Calculated properties

At the phonons alone in r2SCAN, at 300 K level, LaCuGaGe (Cmcm) shows an electron MFP at 300 K of 6.5 nm and an intrinsic (phonon-limited) resistivity ρ at 300 K of 29.40 μΩ-cm.
Measurements on W2C (Pbcn) find a resistivity of 76 μΩ cm (orthorhombic). At the the Boltzmann equation for a metal (on r2SCAN's electron-phonon coupling, with PBEsol's spin-orbit correction) level, orthorhombic tungsten semicarbide shows an electron MFP at 300 K of 3.2 nm, an intrinsic (phonon-limited) resistivity ρ at 300 K of 45.86 μΩ-cm, a line resistivity at 8 nm linewidth and 300 K (square cross-section, r2SCAN with any spin-orbit coupling correction) of 51.1 μΩ-cm, a r2SCAN Drude scattering time τ of electrons at 300 K, including any SOC correction of 5.7 fs, a ρ_max/ρ_min over directions (r2SCAN, SOC-corrected where applicable) of 1.57 and a phonon-limited resistivity at 300 K along the most conductive direction (r2SCAN, with any spin-orbit correction) of 39.21 μΩ-cm.
At the phonons alone in r2SCAN, at 300 K level, Sc2NiP (Amm2) shows an electron MFP at 300 K of 4.68 nm and a r2SCAN electron-phonon resistivity at 300 K, SOC-corrected where applicable of 47.69 μΩ-cm.
At the phonons alone in r2SCAN, at 300 K level, Ag₄Sn₄Y₃ (C2/m, monoclinic) shows an electron MFP at 300 K of 14.6 nm.
According to the Boltzmann equation for a metal (on r2SCAN's electron-phonon coupling, with PBEsol's spin-orbit correction), GaHf₂Sb₃ (P-4m2, tetragonal) has an electron MFP at 300 K of 6.9 nm, an intrinsic (phonon-limited) resistivity ρ at 300 K of 37.07 μΩ-cm, a line resistivity at 8 nm linewidth and 300 K (square cross-section, r2SCAN with any spin-orbit coupling correction) of 49.5 μΩ-cm, a r2SCAN Drude scattering time τ of electrons at 300 K, including any SOC correction of 8.6 fs, a ρ_max/ρ_min over directions (r2SCAN, SOC-corrected where applicable) of 4.50 and a phonon-limited resistivity at 300 K along the most conductive direction (r2SCAN, with any spin-orbit correction) of 27.46 μΩ-cm.
At the phonons alone in PBEsol, at 300 K level, Hf₃NZn (Cmcm, orthorhombic) shows an electron MFP at 300 K of 3.4 nm.
According to the Boltzmann equation for a metal (on r2SCAN's electron-phonon coupling, with PBEsol's spin-orbit correction), TaTc (Pm-3m, cubic) has an electron MFP at 300 K of 47.4 nm, an intrinsic (phonon-limited) resistivity ρ at 300 K of 3.99 μΩ-cm, a line resistivity at 8 nm linewidth and 300 K (square cross-section, r2SCAN with any spin-orbit coupling correction) of 22.2 μΩ-cm, a r2SCAN Drude scattering time τ of electrons at 300 K, including any SOC correction of 44.7 fs, a ρ_max/ρ_min over directions (r2SCAN, SOC-corrected where applicable) of 1.00 and a phonon-limited resistivity at 300 K along the most conductive direction (r2SCAN, with any spin-orbit correction) of 3.99 μΩ-cm.
According to phonons alone in r2SCAN, at 300 K, Sc3Ru3BP2 (P-62m) has an electron MFP at 300 K of 9.9 nm and a r2SCAN electron-phonon resistivity at 300 K, SOC-corrected where applicable of 37.03 μΩ-cm.
According to phonons alone in PBEsol, at 300 K, Ti₃AlC₂ (titanium aluminum carbide 312) (P6₃/mmc, hexagonal) has an electron MFP at 300 K of 12.1 nm.
At the phonons alone in r2SCAN, at 300 K level, CaMgPd (Pnma, orthorhombic) shows an electron MFP at 300 K of 17.5 nm and a r2SCAN electron-phonon resistivity at 300 K, SOC-corrected where applicable of 9.81 μΩ-cm.
At the phonons alone in PBEsol, at 300 K level, Ti2NbBi (P4/mmm) shows an electron MFP at 300 K of 4.8 nm.
According to phonons alone in PBEsol, at 300 K, HRh₆Ti₂ (Fm-3m, cubic) has an electron MFP at 300 K of 10.5 nm.